In-Ga-Zn oxide (amorphous, 1:1:2 metal atomic ratio), H atom (neighbours Zn at 1.73 Å (which has 3 O), Zn at 1.96 Å (4 O); nearest O at 2.28 and 2.52 Å) at interstitial H (charge 0; as H on metal; nearest metals Zn at 1.7 Å, Zn at 2.0 Å, Ga at 2.6 Å, Ga at 3.3 Å and In at 3.3 Å) by LAK on r2SCAN geometries (remark: a learned potential made the glass; the structure isn't a minimum in HSE06; this form is never the stable one in HSE06) → local s spin magnetization inside the PAW sphere 0.194 electrons
amorphous In-Ga-Zn oxide (In:Ga:Zn = 1:3:6), Zn atom (neighbours O at 1.84, 1.90 and 1.98 Å; nearest metal Ga at 2.68 Å; 2.21 Å from the defect) at an O vacancy (charge +1; the missing O was bonded to 2 Ga and 2 Zn; nearest metals Ga at 1.8 Å, Zn at 2.2 Å, Zn at 2.4 Å, Ga at 3.0 Å and Zn at 3.1 Å) by DFT-r2SCAN (remark: a learned potential made the glass; it may ionize in a larger cell; this form is never the stable one in HSE06) → local s spin magnetization inside the PAW sphere 0.004 electrons, spin-up minus spin-down p occupancy of the atom's PAW sphere 0.015 electrons, on-site d spin population (PAW sphere) 0.014 electrons
amorphous Ga-Zn mixed oxide with a molar Ga-to-Zn ratio of 1:1, Ga atom (neighbours O at 1.81, 1.86 and 1.89 Å; nearest metal Zn at 2.54 Å; 2.2 Å from the defect) with the most spin in its sphere at an O vacancy holding one H (charge 0; as H on metal; the missing O was bonded to 1 Ga and 3 Zn; nearest metals Zn at 1.7 Å, Zn at 2.0 Å, Ga at 2.2 Å, Zn at 2.7 Å and Ga at 3.3 Å) by HSE06 on r2SCAN geometries (remark: a learned potential made the glass; this form is never the stable one in HSE06) → local s spin magnetization inside the PAW sphere 0.080 electrons, spin-up minus spin-down p occupancy of the atom's PAW sphere 0.093 electrons, on-site d spin population (PAW sphere) 0.024 electrons
a-InGaZnO4 at a low density of 5.53 g/cm³, Ga atom (neighbours O at 1.81, 1.84, 1.89 and 1.91 Å; nearest metal Ga at 3.01 Å; 6.8 Å from the defect) at an O vacancy holding one H (charge 0; as H on metal; the missing O was bonded to 1 In and 2 Ga; nearest metals Ga at 1.6 Å, In at 2.1 Å, Ga at 2.4 Å, In at 3.5 Å and Zn at 3.5 Å) by LAK on r2SCAN geometries (remark: a learned potential made the glass; this form is never the stable one in HSE06) → local s spin magnetization inside the PAW sphere 0.002 electrons, spin-up minus spin-down p occupancy of the atom's PAW sphere 0.003 electrons, on-site d spin population (PAW sphere) 0.002 electrons
amorphous Ga-Zn mixed oxide with a molar Ga-to-Zn ratio of 5:1, Ga atom (neighbours O at 1.82, 1.84, 1.84 and 1.90 Å; H at 2.16 Å; nearest metal Ga at 2.93 Å; 2.16 Å from the defect) at interstitial H (charge 0; as H on metal; nearest metals Zn at 1.9 Å, Ga at 2.2 Å, Ga at 2.8 Å, Ga at 2.9 Å and Ga at 3.0 Å) by DFT-r2SCAN (remark: a learned potential made the glass; this form is never the stable one in HSE06) → local s spin magnetization inside the PAW sphere -0.005 electrons, spin-up minus spin-down p occupancy of the atom's PAW sphere -0.002 electrons, on-site d spin population (PAW sphere) 0.011 electrons
amorphous In-Ga-Zn oxide (In:Ga:Zn = 2:3:1), In atom (neighbours O at 2.08, 2.09, 2.11, 2.16 and 2.17 Å; nearest metal Ga at 3.10 Å; 4.34 Å from the defect) at an O vacancy (charge +1; the missing O was bonded to 2 In and 1 Ga; nearest metals Ga at 1.8 Å, In at 2.5 Å, In at 2.5 Å, Zn at 2.9 Å and Ga at 3.0 Å) by DFT-r2SCAN (remark: a learned potential made the glass; it may ionize in a larger cell; this form is never the stable one in HSE06) → local s spin magnetization inside the PAW sphere 0.004 electrons, spin-up minus spin-down p occupancy of the atom's PAW sphere 0.001 electrons, on-site d spin population (PAW sphere) 0.000 electrons
amorphous In-Ga mixed oxide with a molar In-to-Ga ratio of 1:2, Ga atom (neighbours O at 1.84, 1.85 and 1.87 Å; nearest metal Ga at 2.75 Å; 1.77 Å from the defect) with the most spin in its sphere at an O vacancy (charge +1; the missing O was bonded to 2 In and 2 Ga; nearest metals Ga at 1.8 Å, In at 2.1 Å, In at 2.2 Å, Ga at 2.5 Å and Ga at 3.8 Å) by DFT-r2SCAN (remark: a learned potential made the glass; this form is never the stable one in HSE06) → local s spin magnetization inside the PAW sphere 0.078 electrons, spin-up minus spin-down p occupancy of the atom's PAW sphere 0.093 electrons, on-site d spin population (PAW sphere) 0.013 electrons
In-Ga-Zn oxide (amorphous, 1:3:2 metal atomic ratio), O atom (neighbours Ga at 1.84 Å (which has 4 O), In at 2.12 Å (5 O), In at 2.30 Å (5 O); 2.86 Å from the defect) at an O vacancy (charge +1; the missing O was bonded to 2 In, 1 Ga and 1 Zn; nearest metals In at 1.7 Å, Ga at 1.8 Å, Zn at 2.6 Å, In at 2.6 Å and Ga at 3.7 Å) by LAK on r2SCAN geometries (remark: a learned potential made the glass; this form is never the stable one in HSE06) → local s spin magnetization inside the PAW sphere 0.004 electrons, spin-up minus spin-down p occupancy of the atom's PAW sphere 0.057 electrons
In-Ga-Zn oxide (amorphous, 1:2:1 metal atomic ratio), Zn atom (neighbours O at 1.89, 1.99 and 2.01 Å; nearest metal Ga at 2.91 Å; 1.77 Å from the defect) at an O vacancy (charge +1; the missing O was bonded to 2 Ga and 1 Zn; nearest metals Zn at 1.8 Å, Ga at 1.9 Å, Ga at 2.3 Å, Ga at 2.9 Å and Ga at 3.6 Å) by DFT-r2SCAN (remark: a learned potential made the glass; this form is never the stable one in HSE06) → local s spin magnetization inside the PAW sphere 0.026 electrons, spin-up minus spin-down p occupancy of the atom's PAW sphere 0.039 electrons, on-site d spin population (PAW sphere) 0.014 electrons
In-Ga-Zn oxide (amorphous, 2:1:1 metal atomic ratio), O atom (neighbours Ga at 1.90 Å (which has 4 O), In at 2.11 Å (4 O), In at 2.17 Å (5 O); 2.44 Å from the defect) at an O vacancy (charge +1; the missing O was bonded to 3 In and 1 Zn; nearest metals In at 2.1 Å, Zn at 2.2 Å, In at 2.3 Å, In at 2.5 Å and Ga at 3.3 Å) by DFT-r2SCAN (remark: a learned potential made the glass; it may ionize in a larger cell; this form is never the stable one in HSE06) → local s spin magnetization inside the PAW sphere 0.010 electrons, spin-up minus spin-down p occupancy of the atom's PAW sphere 0.022 electrons
amorphous In-Ga mixed oxide with a molar In-to-Ga ratio of 2:1, In atom (neighbours O at 2.12, 2.14, 2.15, 2.16 and 2.25 Å; nearest metal In at 3.21 Å; 4.45 Å from the defect) at an O vacancy (charge +1; the missing O was bonded to 2 In and 1 Ga; nearest metals In at 1.8 Å, In at 2.1 Å, Ga at 2.6 Å, Ga at 3.2 Å and Ga at 3.4 Å) by DFT-r2SCAN (remark: a learned potential made the glass; this form is never the stable one in HSE06) → local s spin magnetization inside the PAW sphere 0.003 electrons, spin-up minus spin-down p occupancy of the atom's PAW sphere -0.001 electrons, on-site d spin population (PAW sphere) 0.001 electrons
amorphous In-Zn mixed oxide with a molar In-to-Zn ratio of 5:1, In atom (neighbours O at 2.04, 2.08, 2.08 and 2.17 Å; nearest metal Zn at 3.04 Å; 2.03 Å from the defect) at an O vacancy (charge +1; the missing O was bonded to 3 In; nearest metals In at 1.8 Å, In at 2.0 Å, In at 2.2 Å, In at 3.6 Å and In at 3.6 Å) by LAK on r2SCAN geometries (remark: a learned potential made the glass; this form is never the stable one in HSE06) → local s spin magnetization inside the PAW sphere 0.005 electrons, spin-up minus spin-down p occupancy of the atom's PAW sphere 0.011 electrons, on-site d spin population (PAW sphere) 0.012 electrons
Ga2O3 in the amorphous phase, Ga atom (neighbours O at 1.85, 1.85, 1.92, 1.93 and 2.14 Å; nearest metal Ga at 2.93 Å; 4.98 Å from the defect) at an O vacancy holding one H (charge 0; as H on metal; the missing O was bonded to 3 Ga; nearest metals Ga at 1.7 Å, Ga at 1.8 Å, Ga at 1.9 Å, Ga at 3.3 Å and Ga at 3.3 Å) by DFT-r2SCAN (remark: a learned potential made the glass; this form is never the stable one in HSE06) → local s spin magnetization inside the PAW sphere 0.003 electrons, spin-up minus spin-down p occupancy of the atom's PAW sphere 0.002 electrons, on-site d spin population (PAW sphere) 0.001 electrons
amorphous In-Ga mixed oxide with a molar In-to-Ga ratio of 3:1, O atom (neighbours Ga at 2.02 Å (which has 4 O), In at 2.16 Å (5 O), In at 2.22 Å (5 O), In at 2.26 Å (5 O); 2.65 Å from the defect) at an O vacancy (charge +1; the missing O was bonded to 4 In; nearest metals In at 2.2 Å, In at 2.3 Å, In at 2.3 Å, In at 2.4 Å and In at 3.6 Å) by HSE06 on r2SCAN geometries (remark: a learned potential made the glass; it may ionize in a larger cell; this form is never the stable one in HSE06) → local s spin magnetization inside the PAW sphere 0.008 electrons, spin-up minus spin-down p occupancy of the atom's PAW sphere 0.032 electrons
In-Ga-Zn oxide (amorphous, 2:2:1 metal atomic ratio), H atom (neighbours Zn at 2.03 Å (which has 4 O), Zn at 2.06 Å (4 O); nearest O at 2.22 and 2.51 Å) with the most spin in its sphere at interstitial H (charge 0; as H on metal; nearest metals Zn at 2.0 Å, Zn at 2.1 Å, Ga at 2.8 Å, Zn at 2.9 Å and Ga at 3.0 Å) by DFT-r2SCAN (remark: a learned potential made the glass; this form is never the stable one in HSE06) → local s spin magnetization inside the PAW sphere 0.305 electrons
amorphous In-Ga-Zn oxide (In:Ga:Zn = 1:1:4), Ga atom (neighbours O at 1.81, 1.82 and 1.93 Å; nearest metal Zn at 2.96 Å; 1.62 Å from the defect) with the most spin in its sphere at an O vacancy (charge +1; the missing O was bonded to 2 Ga and 1 Zn; nearest metals Ga at 1.6 Å, Zn at 1.8 Å, Ga at 2.0 Å, Ga at 3.3 Å and Ga at 3.4 Å) by DFT-r2SCAN (remark: a learned potential made the glass; it may ionize in a larger cell; this form is never the stable one in HSE06) → local s spin magnetization inside the PAW sphere 0.069 electrons, spin-up minus spin-down p occupancy of the atom's PAW sphere 0.077 electrons, on-site d spin population (PAW sphere) 0.013 electrons
amorphous In-Zn mixed oxide with a molar In-to-Zn ratio of 1:1, Zn atom (neighbours O at 1.90, 2.01, 2.02 and 2.05 Å; nearest metal In at 2.97 Å; 4.91 Å from the defect) at an O vacancy (charge +1; the missing O was bonded to 1 In and 3 Zn; nearest metals In at 1.7 Å, Zn at 2.2 Å, Zn at 2.4 Å, Zn at 2.9 Å and Zn at 3.3 Å) by HSE06 on r2SCAN geometries (remark: a learned potential made the glass; it may ionize in a larger cell; this form is never the stable one in HSE06) → local s spin magnetization inside the PAW sphere 0.002 electrons, spin-up minus spin-down p occupancy of the atom's PAW sphere 0.002 electrons, on-site d spin population (PAW sphere) 0.001 electrons
amorphous Ga-Zn oxide (Ga:Zn = 1:2), Zn atom (neighbours O at 1.89, 1.95 and 1.97 Å; nearest metal Ga at 2.55 Å; 5.38 Å from the defect) at an O vacancy holding one H (charge 0; as H on metal; the missing O was bonded to 2 Ga and 1 Zn; nearest metals Zn at 1.6 Å, Ga at 1.8 Å, Zn at 3.0 Å, Ga at 3.0 Å and Zn at 3.4 Å) by LAK on r2SCAN geometries (remark: a learned potential made the glass; this form is never the stable one in HSE06) → local s spin magnetization inside the PAW sphere 0.046 electrons, spin-up minus spin-down p occupancy of the atom's PAW sphere 0.067 electrons, on-site d spin population (PAW sphere) 0.013 electrons
In-Ga-Zn oxide (amorphous, 2:1:2 metal atomic ratio), In atom (neighbours O at 2.09, 2.12, 2.13, 2.18, 2.18 and 2.26 Å; nearest metal Ga at 2.89 Å; 6.94 Å from the defect) at an O vacancy holding one H (charge 0; as H on metal; the missing O was bonded to 2 In and 2 Zn; nearest metals Zn at 1.9 Å, In at 2.1 Å, In at 2.3 Å, Zn at 2.4 Å and Ga at 2.7 Å) by DFT-r2SCAN (remark: a learned potential made the glass; it may ionize in a larger cell; this form is never the stable one in HSE06) → local s spin magnetization inside the PAW sphere 0.002 electrons, spin-up minus spin-down p occupancy of the atom's PAW sphere 0.000 electrons, on-site d spin population (PAW sphere) 0.000 electrons
amorphous In-Ga oxide (In:Ga = 1:5), In atom (neighbours O at 2.06, 2.07, 2.11, 2.15 and 2.23 Å; nearest metal Ga at 3.08 Å; 3.52 Å from the defect) at an O vacancy (charge +1; the missing O was bonded to 4 Ga; nearest metals Ga at 1.9 Å, Ga at 2.2 Å, Ga at 2.3 Å, Ga at 2.4 Å and Ga at 3.5 Å) by LAK on r2SCAN geometries (remark: a learned potential made the glass; it may ionize in a larger cell; this form is never the stable one in HSE06) → local s spin magnetization inside the PAW sphere 0.003 electrons, spin-up minus spin-down p occupancy of the atom's PAW sphere 0.000 electrons, on-site d spin population (PAW sphere) 0.000 electrons
In-Ga-Zn oxide (amorphous, 4:1:1 metal atomic ratio), H atom (neighbours Ga at 1.79 Å (which has 4 O), In at 1.84 Å (5 O); nearest O at 2.47 and 2.49 Å) at an O vacancy holding one H (charge 0; as H on metal; the missing O was bonded to 1 In and 2 Ga; nearest metals In at 1.9 Å, Zn at 2.0 Å, In at 2.4 Å, In at 2.5 Å and Ga at 3.4 Å) by LAK on r2SCAN geometries (remark: a learned potential made the glass; the structure isn't a minimum in HSE06; this form is never the stable one in HSE06) → local s spin magnetization inside the PAW sphere 0.002 electrons
amorphous In-Zn mixed oxide with a molar In-to-Zn ratio of 1:3, O atom (neighbours Zn at 1.96 Å (which has 4 O), Zn at 1.97 Å (4 O), Zn at 2.02 Å (5 O), Zn at 2.07 Å (5 O); 2.79 Å from the defect) at interstitial H (charge 0; as H on metal; nearest metals Zn at 1.7 Å, Zn at 1.8 Å, Zn at 2.5 Å, Zn at 2.8 Å and Zn at 2.8 Å) by LAK on r2SCAN geometries (remark: a learned potential made the glass; the structure isn't a minimum in HSE06; this form is never the stable one in HSE06) → local s spin magnetization inside the PAW sphere 0.002 electrons, spin-up minus spin-down p occupancy of the atom's PAW sphere 0.067 electrons
amorphous In-Zn mixed oxide with a molar In-to-Zn ratio of 1:2, O atom (neighbours Zn at 1.93 Å (which has 4 O), Zn at 1.96 Å (4 O), In at 2.05 Å (4 O); 3.01 Å from the defect) with the most spin in its sphere at an O vacancy (charge +1; the missing O was bonded to 1 In and 2 Zn; nearest metals Zn at 1.9 Å, Zn at 1.9 Å, In at 2.1 Å, Zn at 3.3 Å and Zn at 3.4 Å) by LAK on r2SCAN geometries (remark: a learned potential made the glass; this form is never the stable one in HSE06) → local s spin magnetization inside the PAW sphere 0.006 electrons, spin-up minus spin-down p occupancy of the atom's PAW sphere 0.080 electrons
amorphous Ga-Zn mixed oxide with a molar Ga-to-Zn ratio of 1:5, Ga atom (neighbours O at 1.80, 1.81 and 1.87 Å; nearest metal Ga at 2.67 Å; 1.4 Å from the defect) at an O vacancy (charge +1; the missing O was bonded to 2 Ga and 1 Zn; nearest metals Ga at 1.4 Å, Ga at 1.7 Å, Zn at 2.6 Å, Zn at 3.1 Å and Zn at 3.2 Å) by HSE06 on r2SCAN geometries (remark: a learned potential made the glass; the structure isn't a minimum in HSE06; this form is never the stable one in HSE06) → local s spin magnetization inside the PAW sphere 0.037 electrons, spin-up minus spin-down p occupancy of the atom's PAW sphere 0.086 electrons, on-site d spin population (PAW sphere) 0.018 electrons